Calculated properties

[r2SCAN+rVV10] otherwise H-passivated Si(001)-(2 × 1) surface, reaction F* + H* → HF(g) (recombinative desorption) at facing atoms of two dimer rows (Si-F and Si-H), A_cell = 2.36 nm²: F-H distance at the transition state (a bond that the reaction forms) = 1.04 Å, Si-H distance at the transition state (a bond that the reaction breaks) = 2.15 Å, Si-F distance at the transition state (a bond that the reaction breaks) = 2.26 Å
[DD-PBE0 on HSE06 geometries] zinc oxide (ZnO), substitutional Rh on the Zn site (Rh_Zn), charge +1, spin 1, about C3v symmetry, nucleus: O with 3 Zn at 1.97 to 2.01 Å and 1 Rh at 2.04 Å, 2.04 Å from the atom with the most spin, mean of 3 alike: isotropic ¹⁷O hyperfine coupling a = -27.5 MHz, axial ¹⁷O hyperfine coupling b (A∥ = a + 2b) = -7.16 MHz, quadrupole coupling eQVzz/h of ¹⁷O = 2.63 MHz, net spin on the atom (in its Voronoi cell) = 0.173 electrons
[PBE0-D3(BJ)/SMD//B3LYP-D4] aqueous cleavage of the Si-N bond of Si(OPO(OH)2)(OH)2-NHSiH3 (a cluster model of nitride in phosphoric acid) by F⁻ with NH4⁺, explicit solvation by 3 extra waters, 1 molar etchant in preassociated form, associative channel (remark: this method missed its lab check): Gibbs energy of the reactant complex relative to the separated reactants (25 °C) = -36.8 kJ/mol, Gibbs energy of the first transition state relative to the separated reactants (Si-F forms, 25 °C) = 6.2 kJ/mol, Gibbs energy of the intermediate relative to the separated reactants (adduct, 25 °C) = -49.4 kJ/mol, Gibbs energy of the second transition state relative to the separated reactants (Si-N breaks, 25 °C) = -40.3 kJ/mol, Gibbs energy of the product complex relative to the separated reactants (25 °C) = -66.6 kJ/mol
[r2SCAN] defect complex of N_O and H near the interface of amorphous HfO2 on amorphous InGaZn4O7, d_int = 0.5 Å (in a-InGaZn4O7, from interface #1) (remark: one site in one model; the defect moves or rebonds away from this site; its depth differs with its charge; the passivant doesn't stay bonded at the defect; includes a wider rearrangement of the stack; not checked against measurements): binding energy (positive if bound) relative to a free H atom (Fermi level at the VBM of amorphous InGaZn4O7) = 3.75 eV